Computed values

SiF2I(ads) → SiF2(ads) + I(ads) on hexagonal MoSi2(10-11) (Si termination) was studied in harmonic transition-state theory on rev-vdW-DF2 (remark: this method missed its lab check on barriers; the surface itself rearranges), where its base-10 logarithm of the forward reaction rate constant in s⁻¹ at 200 °C equals 8.9, its base-10 logarithm of the forward reaction rate constant in s⁻¹ at 300 °C equals 9.5, its base-10 logarithm of the forward reaction rate constant in s⁻¹ at 400 °C equals 9.9 and its log10 of the reverse reaction rate per site in s⁻¹ at unit coverages and 300 °C equals 4.6.
Within harmonic transition-state theory on rev-vdW-DF2, the reaction MoCpCl* → MoCl* + (Cp)* on Mo(110) (remark: this method missed its lab check on barriers) is found to have a base-10 logarithm of the forward reaction rate constant in s⁻¹ at 200 °C of 7.7, a base-10 logarithm of the forward reaction rate constant in s⁻¹ at 300 °C of 8.6, a base-10 logarithm of the forward reaction rate constant in s⁻¹ at 400 °C of 9.3 and a log10 of the reverse reaction rate per site in s⁻¹ at unit coverages and 300 °C of 11.5.
Within harmonic transition-state theory on rev-vdW-DF2, dissociation of adsorbed SiClCH2CHCH2 into adsorbed SiCH2CHCH2 and an adsorbed Cl atom on Si-terminated IrSi(011) (axes b < a < c) (remark: this method missed its lab check on barriers; the saddle has no imaginary mode on a rigid slab) is found to have a base-10 logarithm of the forward reaction rate constant in s⁻¹ at 200 °C of 7.9, a base-10 logarithm of the forward reaction rate constant in s⁻¹ at 300 °C of 8.7, a base-10 logarithm of the forward reaction rate constant in s⁻¹ at 400 °C of 9.2 and a log10 of the reverse reaction rate per site in s⁻¹ at unit coverages and 300 °C of 8.5.
Within harmonic transition-state theory on RPBE//rev-vdW-DF2, the reaction CHCHCHCHCH* + O* → CHCHCHCHC* + OH* on Co(0001) is found to have a log10 k_fwd (s⁻¹ per site, unit coverages) at 200 °C of 2.8, a log10 k_fwd (s⁻¹ per site, unit coverages) at 300 °C of 4.7, a log10 k_fwd (s⁻¹ per site, unit coverages) at 400 °C of 6.0 and a log10 of the reverse reaction rate per site in s⁻¹ at unit coverages and 300 °C of 5.1.
Within harmonic transition-state theory on r2SCAN+rVV10//rev-vdW-DF2, SiH3SiHSiH3* decomposition to SiH3SiH* + SiH3* on an Ni-terminated δ-Ni2Si(100) slab with axes labelled so that b < a < c (remark: the same calculation in rev-vdW-DF2 missed its lab check on barriers; a bond is so stretched that an adsorbate may be little more than its pieces; the barrier may be too low, as DFT didn't follow the whole path; only an estimate, as no saddle converged) is found to have a base-10 logarithm of the forward reaction rate constant in s⁻¹ at 200 °C of 7.7, a base-10 logarithm of the forward reaction rate constant in s⁻¹ at 300 °C of 8.6 and a base-10 logarithm of the forward reaction rate constant in s⁻¹ at 400 °C of 9.2.
the reaction CH4* → CH3* + H* on Ru(0001) was studied in harmonic transition-state theory on optB88-vdW//rev-vdW-DF2 (remark: the same calculation in rev-vdW-DF2 missed its lab check on barriers), where its base-10 logarithm of the forward reaction rate constant in s⁻¹ at 200 °C equals 4.6, its base-10 logarithm of the forward reaction rate constant in s⁻¹ at 300 °C equals 5.7, its base-10 logarithm of the forward reaction rate constant in s⁻¹ at 400 °C equals 6.5, its log10 of the reverse reaction rate per site in s⁻¹ at unit coverages and 300 °C equals 5.0 and its log10 of the reactive sticking probability at 300 °C equals -5.3.
Within harmonic transition-state theory on optB88-vdW//rev-vdW-DF2, the reaction TaNBr* → TaN* + Br* on N-terminated ε-TaN(10-11) (remark: the same calculation in rev-vdW-DF2 missed its lab check on barriers) is found to have a base-10 logarithm of the forward reaction rate constant in s⁻¹ at 200 °C of 9.1, a base-10 logarithm of the forward reaction rate constant in s⁻¹ at 300 °C of 9.7, a base-10 logarithm of the forward reaction rate constant in s⁻¹ at 400 °C of 10.1 and a log10 of the reverse reaction rate per site in s⁻¹ at unit coverages and 300 °C of 9.6.
Within harmonic transition-state theory on rev-vdW-DF2, CHOH(a) → CH(a) + OH(a) on the iridium (211) surface (remark: this method missed its lab check on barriers) is found to have a base-10 logarithm of the forward reaction rate constant in s⁻¹ at 200 °C of 3.5, a base-10 logarithm of the forward reaction rate constant in s⁻¹ at 300 °C of 5.1, a base-10 logarithm of the forward reaction rate constant in s⁻¹ at 400 °C of 6.2 and a log10 of the reverse reaction rate per site in s⁻¹ at unit coverages and 300 °C of -1.0.
the reaction H2O* + Cl* → HCl* + OH* on Rh(211) was studied in harmonic transition-state theory on rev-vdW-DF2 (remark: this method missed its lab check on barriers; freeing the products takes more than this barrier; a reactant or product has no intact minimum), where its log10 k_fwd (s⁻¹ per site, unit coverages) at 200 °C equals -0.1, its log10 k_fwd (s⁻¹ per site, unit coverages) at 300 °C equals 1.9 and its log10 k_fwd (s⁻¹ per site, unit coverages) at 400 °C equals 3.4.
the reaction AlH2(Cp)* → AlH(Cp)* + H* on Al-terminated Al3Ta(110) was studied in harmonic transition-state theory on optB88-vdW//rev-vdW-DF2 (remark: the same calculation in rev-vdW-DF2 missed its lab check on barriers), where its base-10 logarithm of the forward reaction rate constant in s⁻¹ at 200 °C equals 5.7, its base-10 logarithm of the forward reaction rate constant in s⁻¹ at 300 °C equals 7.1, its base-10 logarithm of the forward reaction rate constant in s⁻¹ at 400 °C equals 8.2 and its log10 of the reactive sticking probability at 300 °C equals 0.0.
Within harmonic transition-state theory on RPBE//rev-vdW-DF2, the reaction NO* → N* + O* on Si-terminated Mo3Si(110) (remark: the saddle has no imaginary mode on a rigid slab) is found to have a base-10 logarithm of the forward reaction rate constant in s⁻¹ at 200 °C of 5.9, a base-10 logarithm of the forward reaction rate constant in s⁻¹ at 300 °C of 6.9, a base-10 logarithm of the forward reaction rate constant in s⁻¹ at 400 °C of 7.7 and a log10 of the reverse reaction rate per site in s⁻¹ at unit coverages and 300 °C of -6.8.
TiHI3(ads) → TiI3(ads) + H(ads) on Al-terminated γ-TiAl(110) was studied in harmonic transition-state theory on r2SCAN+rVV10//rev-vdW-DF2 (remark: the same calculation in rev-vdW-DF2 missed its lab check on barriers; the energy of spin polarization is rev-vdW-DF2's; the slab's lower magnetic state isn't used), where its base-10 logarithm of the forward reaction rate constant in s⁻¹ at 200 °C equals 9.5, its base-10 logarithm of the forward reaction rate constant in s⁻¹ at 300 °C equals 10.0, its base-10 logarithm of the forward reaction rate constant in s⁻¹ at 400 °C equals 10.5 and its log10 of the reverse reaction rate per site in s⁻¹ at unit coverages and 300 °C equals 8.8.
Within harmonic transition-state theory on rev-vdW-DF2, the reaction cyclo[CH(SiI3)CHCHCHCH]* → cyclo[CH(SiI2)CHCHCHCH]* + I* on Si-terminated TaSi2(10-12) (remark: this method missed its lab check on barriers) is found to have a base-10 logarithm of the forward reaction rate constant in s⁻¹ at 200 °C of 4.1, a base-10 logarithm of the forward reaction rate constant in s⁻¹ at 300 °C of 5.6, a base-10 logarithm of the forward reaction rate constant in s⁻¹ at 400 °C of 6.7 and a log10 of the reactive sticking probability at 300 °C of -1.9.
Within harmonic transition-state theory on r2SCAN+rVV10//rev-vdW-DF2, the reaction Ti(CH3CH(CH3)O)3(NH)* → Ti(CH3CH(CH3)OH)(CH3CH(CH3)O)2N* on N/Ti-terminated TiN(100) (remark: the same calculation in rev-vdW-DF2 missed its lab check on barriers; no saddle, and the path may rise further) is found to have a base-10 logarithm of the forward reaction rate constant in s⁻¹ at 200 °C of -6.0, a base-10 logarithm of the forward reaction rate constant in s⁻¹ at 300 °C of -2.9, a base-10 logarithm of the forward reaction rate constant in s⁻¹ at 400 °C of -0.7 and a lg(k_rev/s⁻¹) at 300 °C of 11.6.
Co(CO)3(ads) → Co(CO)2(ads) + CO(ads) on CoSi2(111) (Si termination, Si precoverage 16.1 nm⁻²) (1.12 nm² cell) was studied in harmonic transition-state theory on rev-vdW-DF2 (remark: this method missed its lab check on clean surfaces' barriers), where its base-10 logarithm of the forward reaction rate constant in s⁻¹ at 200 °C equals 9.8, its base-10 logarithm of the forward reaction rate constant in s⁻¹ at 300 °C equals 10.3, its base-10 logarithm of the forward reaction rate constant in s⁻¹ at 400 °C equals 10.7 and its log10 of the reverse reaction rate per site in s⁻¹ at unit coverages and 300 °C equals 9.4.
Within harmonic transition-state theory on r2SCAN+rVV10//rev-vdW-DF2, the dissociation of adsorbed CH3N(C)CH2 into adsorbed CH3N(C)CH and H on W(110) (remark: the same calculation in rev-vdW-DF2 missed its lab check on barriers) is found to have a base-10 logarithm of the forward reaction rate constant in s⁻¹ at 200 °C of 10.6, a base-10 logarithm of the forward reaction rate constant in s⁻¹ at 300 °C of 11.1, a base-10 logarithm of the forward reaction rate constant in s⁻¹ at 400 °C of 11.4 and a log10 of the reverse reaction rate per site in s⁻¹ at unit coverages and 300 °C of 4.4.
breakdown of CH3CH(CH3)NCH already adsorbed on Al/Ni-terminated NiAl(110) into CH3CH(CH3)N* and CH* was studied in harmonic transition-state theory on RPBE//rev-vdW-DF2, where its base-10 logarithm of the forward reaction rate constant in s⁻¹ at 200 °C equals 0.9, its base-10 logarithm of the forward reaction rate constant in s⁻¹ at 300 °C equals 3.0, its base-10 logarithm of the forward reaction rate constant in s⁻¹ at 400 °C equals 4.5 and its log10 of the reverse reaction rate per site in s⁻¹ at unit coverages and 300 °C equals 1.1.
Within harmonic transition-state theory on rev-vdW-DF2, dissociation of adsorbed CC(O)CC(CF2)O into CCCC(CF2)O* and O* on Al-terminated θ-CuAl2(001) (remark: this method missed its lab check on barriers; the surface itself rearranges; only an estimate, as no saddle converged) is found to have a base-10 logarithm of the forward reaction rate constant in s⁻¹ at 200 °C of 7.7, a base-10 logarithm of the forward reaction rate constant in s⁻¹ at 300 °C of 8.7, a base-10 logarithm of the forward reaction rate constant in s⁻¹ at 400 °C of 9.4 and a log10 of the reverse reaction rate per site in s⁻¹ at unit coverages and 300 °C of -6.0.
Within harmonic transition-state theory on optB88-vdW//rev-vdW-DF2, the dissociation of adsorbed CH2NH2 into adsorbed CH2NH and adsorbed H on the Si-terminated (021) surface of C49-TiSi2 (indexed with a < c < b) (remark: the same calculation in rev-vdW-DF2 missed its lab check on barriers; the surface itself rearranges) is found to have a base-10 logarithm of the forward reaction rate constant in s⁻¹ at 200 °C of 2.0, a base-10 logarithm of the forward reaction rate constant in s⁻¹ at 300 °C of 3.9, a base-10 logarithm of the forward reaction rate constant in s⁻¹ at 400 °C of 5.3 and a log10 of the reverse reaction rate per site in s⁻¹ at unit coverages and 300 °C of 3.1.
Within harmonic transition-state theory on optB88-vdW//rev-vdW-DF2, breakdown of Hf(NH3)Cl2 already adsorbed on Hf/N-terminated HfN(100) into HfCl2* and NH3* (remark: the same calculation in rev-vdW-DF2 missed its lab check on barriers; the program warned about an electronic state) is found to have a base-10 logarithm of the forward reaction rate constant in s⁻¹ at 200 °C of 4.4, a base-10 logarithm of the forward reaction rate constant in s⁻¹ at 300 °C of 5.9, a base-10 logarithm of the forward reaction rate constant in s⁻¹ at 400 °C of 6.9 and a log10 of the reverse reaction rate per site in s⁻¹ at unit coverages and 300 °C of 5.7.
the reaction CH2CH* → CH2C* + H* on Ru/Si-terminated CsCl-type RuSi(110) was studied in harmonic transition-state theory on rev-vdW-DF2 (remark: this method missed its lab check on barriers), where its base-10 logarithm of the forward reaction rate constant in s⁻¹ at 200 °C equals 11.3, its base-10 logarithm of the forward reaction rate constant in s⁻¹ at 300 °C equals 11.6, its base-10 logarithm of the forward reaction rate constant in s⁻¹ at 400 °C equals 11.9 and its log10 of the reverse reaction rate per site in s⁻¹ at unit coverages and 300 °C equals 10.8.
Within harmonic transition-state theory on optB88-vdW//rev-vdW-DF2, the reaction SiFN(CH3)2* → N(CH3)2* + SiF* on Si-terminated NiSi2(111) (remark: the same calculation in rev-vdW-DF2 missed its lab check on barriers) is found to have a base-10 logarithm of the forward reaction rate constant in s⁻¹ at 200 °C of 9.0, a base-10 logarithm of the forward reaction rate constant in s⁻¹ at 300 °C of 9.9, a base-10 logarithm of the forward reaction rate constant in s⁻¹ at 400 °C of 10.5 and a log10 of the reverse reaction rate per site in s⁻¹ at unit coverages and 300 °C of 10.7.
Within harmonic transition-state theory on RPBE//rev-vdW-DF2, the dissociation of adsorbed AlI2 into adsorbed AlI and I on Cu(111) (remark: the saddle has no imaginary mode on a rigid slab) is found to have a base-10 logarithm of the forward reaction rate constant in s⁻¹ at 200 °C of 12.3, a base-10 logarithm of the forward reaction rate constant in s⁻¹ at 300 °C of 12.3, a base-10 logarithm of the forward reaction rate constant in s⁻¹ at 400 °C of 12.3 and a log10 of the reverse reaction rate per site in s⁻¹ at unit coverages and 300 °C of 11.3.
the reaction Pt(Cp)* + H* → Pt* + CpH* on Si-terminated PtSi(011) (axes b < a < c) was studied in harmonic transition-state theory on RPBE//rev-vdW-DF2 (remark: only an estimate, as no saddle converged), where its log10 k_fwd (s⁻¹ per site, unit coverages) at 200 °C equals -0.1, its log10 k_fwd (s⁻¹ per site, unit coverages) at 300 °C equals 2.5, its log10 k_fwd (s⁻¹ per site, unit coverages) at 400 °C equals 4.3 and its log10 of the reverse reaction rate per site in s⁻¹ at unit coverages and 300 °C equals 4.3.
the reaction SiCl2OC(CH3)(CHC(CH3)(O))* → SiClOC(CH3)(CHC(CH3)(O))* + Cl* on Ni/Si-terminated NiSi(010) (axes b < a < c) was studied in harmonic transition-state theory on r2SCAN+rVV10//rev-vdW-DF2 (remark: the same calculation in rev-vdW-DF2 missed its lab check on barriers), where its base-10 logarithm of the forward reaction rate constant in s⁻¹ at 200 °C equals 12.8, its base-10 logarithm of the forward reaction rate constant in s⁻¹ at 300 °C equals 12.7, its base-10 logarithm of the forward reaction rate constant in s⁻¹ at 400 °C equals 12.7 and its log10 of the reverse reaction rate per site in s⁻¹ at unit coverages and 300 °C equals 4.5.
the dissociation of adsorbed Al(CH3)Br2 into adsorbed Al(CH3)Br and Br on the Al/Sc-terminated Al3Sc(111) surface was studied in harmonic transition-state theory on RPBE//rev-vdW-DF2, where its base-10 logarithm of the forward reaction rate constant in s⁻¹ at 200 °C equals 11.0, its base-10 logarithm of the forward reaction rate constant in s⁻¹ at 300 °C equals 11.2, its base-10 logarithm of the forward reaction rate constant in s⁻¹ at 400 °C equals 11.3, its log10 of the reverse reaction rate per site in s⁻¹ at unit coverages and 300 °C equals 9.1 and its log10 of the reactive sticking probability at 300 °C equals 0.0.
Within harmonic transition-state theory on rev-vdW-DF2, the reaction Mo(N(CH3)2)2(NH)* → Mo(N(CH3)2)2N* + H* on Mo/N-terminated β-Mo2N(001) (remark: this method missed its lab check on barriers) is found to have a base-10 logarithm of the forward reaction rate constant in s⁻¹ at 200 °C of 7.9, a base-10 logarithm of the forward reaction rate constant in s⁻¹ at 300 °C of 9.0, a base-10 logarithm of the forward reaction rate constant in s⁻¹ at 400 °C of 9.7 and a log10 of the reverse reaction rate per site in s⁻¹ at unit coverages and 300 °C of 3.1.
Within harmonic transition-state theory on rev-vdW-DF2, the reaction Rh(Cp)* → Rh(cyclo[CCHCHCHCH])* + H* on Al/Rh-terminated RhAl(110) (remark: this method missed its lab check on barriers) is found to have a base-10 logarithm of the forward reaction rate constant in s⁻¹ at 200 °C of -0.3, a base-10 logarithm of the forward reaction rate constant in s⁻¹ at 300 °C of 1.9, a base-10 logarithm of the forward reaction rate constant in s⁻¹ at 400 °C of 3.5 and a log10 of the reverse reaction rate per site in s⁻¹ at unit coverages and 300 °C of 7.5.
Within harmonic transition-state theory on RPBE//rev-vdW-DF2, the reaction CCHC* → CHC* + C* on Si-terminated HfSi(210) (axes b < c < a) is found to have a base-10 logarithm of the forward reaction rate constant in s⁻¹ at 200 °C of -7.7, a base-10 logarithm of the forward reaction rate constant in s⁻¹ at 300 °C of -4.0 and a base-10 logarithm of the forward reaction rate constant in s⁻¹ at 400 °C of -1.4.
the reaction Al(N(CH3)2)Br2* → Al(N(CH3)2)Br* + Br* on Al-terminated Al3Ti(110) was studied in harmonic transition-state theory on rev-vdW-DF2 (remark: this method missed its lab check on barriers), where its base-10 logarithm of the forward reaction rate constant in s⁻¹ at 200 °C equals 10.9, its base-10 logarithm of the forward reaction rate constant in s⁻¹ at 300 °C equals 11.2, its base-10 logarithm of the forward reaction rate constant in s⁻¹ at 400 °C equals 11.4, its log10 of the reverse reaction rate per site in s⁻¹ at unit coverages and 300 °C equals 11.9 and its log10 of the reactive sticking probability at 300 °C equals 0.0.
the reaction Co(PF2)(PF3)2* → Co(PF3)2* + PF2* on Al/Co-terminated CoAl(110) was studied in harmonic transition-state theory on rev-vdW-DF2 (remark: this method missed its lab check on barriers; the program warned about an electronic state; no saddle, as the path falls straight to the products), where its base-10 logarithm of the forward reaction rate constant in s⁻¹ at 200 °C equals 7.0, its base-10 logarithm of the forward reaction rate constant in s⁻¹ at 300 °C equals 8.0 and its base-10 logarithm of the forward reaction rate constant in s⁻¹ at 400 °C equals 8.7.
the surface reaction TiI* → Ti* + I* on the Si/Ti-terminated Ti5Si3(0001) surface was studied in harmonic transition-state theory on RPBE//rev-vdW-DF2 (remark: its magnetic state may differ from rev-vdW-DF2's; the saddle has no imaginary mode on a rigid slab), where its base-10 logarithm of the forward reaction rate constant in s⁻¹ at 200 °C equals 10.5, its base-10 logarithm of the forward reaction rate constant in s⁻¹ at 300 °C equals 10.8 and its base-10 logarithm of the forward reaction rate constant in s⁻¹ at 400 °C equals 11.0.